At the optB86b-vdW level, the (110) Al1 Co1 Cu1 Ta1 surface (F-43m) (4.2 Å film) shows a CBM depth below vacuum of 4.65 eV.
Experiment gives HfCr2 (Fd-3m) a = 7.15 Å (C15 Cu2Mg type, marked 1200°). According to r²SCAN, HfCr2 (Fd-3m) has a cell parameter a of 7.054 Å.
According to MACE-MPA-0 (machine-learned potential), a neutral Te-site vacancy (6-fold site) in a sheet of Sc1 Te3 (32-atom cell, Sc-rich) has a formation enthalpy of -0.79 eV.
At the WC level, the (010) surface of Sc3P2 (Pnma) (7.5 Å film) shows a density of states within about 0.2 eV of the Fermi energy of 0.892 states/eV per atom.
At the GGA-PBEsol level, La2 N2 Pd1 (I4/mmm) shows a Hill-averaged shear modulus GH of 55.07 GPa, a Hill-averaged Young's modulus of 143.3 GPa, a VRH Poisson's ratio of 0.301, a vL (polycrystal) of 4.942 km/s, a transverse sound velocity vt of the polycrystalline aggregate of 2.638 km/s and a Debye temperature ΘD from the average sound velocity of 339.2 K.
According to r²SCAN, a neutral Ga antisite on the Cu site in Cu1 Ga1 Pd6 (P4/mmm) (32-atom cell) has an average outward breathing displacement of the defect's nearest neighbours of -0.001 Å and a largest atomic shift in the host crystal of 0.010 Å.
At the vdW-DF-cx level, a C-on-O substitution (5-fold site) in YAlO₃ perovskite (1 in 24) (remark: doubtful: it includes the strain energy of another functional's geometry) shows a substitution energy of 9.46 eV.
According to SevenNet-0+D3(BJ) (machine-learned potential), a two-dimensional structure of Mg1 O8 Sn7 (Amm2) (2 layers) has a cleaving energy of 0.41 J/m2.
According to GGA-PBEsol, the (100) Ba1 Mg2 Sn2 surface (P4/nmm) (7.3 Å film) has a density of states within about 0.2 eV of the Fermi energy of 0.426 states/eV per atom.
According to SOGGA, an Ag-on-Cd substitution in Cd1 Cs2 Mg1 P2 (P-4m2) (1 in 8) has a substitution energy of 0.93 eV.
At the r²SCAN level, Cd1 Cu2 S4 Sn1 (Pmn2₁) shows a cell parameter a of 7.852 Å, a b lattice parameter of 6.720 Å and a c-axis lattice parameter of 6.430 Å.
At the GGA-PBEsol level, an Y-on-Sc substitution (12-fold site) in Sc6 Te2 Zn1 (P-62m) (1 in 18) shows a density of states within about 0.4 eV of the Fermi energy of 1.138 states/eV per atom.
When Ge1 S2 (I-42d) is measured, a = 5.48, c = 9.14 Å (II). At the r²SCAN level, Ge1 S2 (I-42d) shows a cell parameter a of 5.656 Å and a c-axis lattice parameter of 9.035 Å.
At the HSE12s level, a Bi-on-Sn substitution in Pt2 Se8 Sn1 V1 (P2/m) (1 in 4) (remark: doubtful: the cells may differ in a second way, such as a distortion that only some of them made, so their differences needn't come from the stated change) shows a total magnetic moment per cell of 6.02 μB and a largest local magnetic moment (spin contribution) of 1.857 μB.
Experimentally, GaP0.8As0.2 (alloy, F-43m) has a smallest direct gap of 2.44 eV (polycrystal, 1e+17 carriers per cm³, 300 K, electroreflectance). At the HSE level, the (100) As1 Ga5 P4 surface (I-4m2) (3.9 Å film) shows a calculated smallest direct gap of 2.614 eV.
According to GGA-PBEsol, the (001) Ca5 Pd2 surface (C2/c) (11.3 Å film) has a surface energy σ of 0.78 J/m2.